DFT results

Formula, Space group, Functional, ΔH_f [eV per atom], experiment
rock-salt MnO, Fm-3m, HSE, -1.89, "formation enthalpy -385.1 kJ/mol (cubic, 298 K)"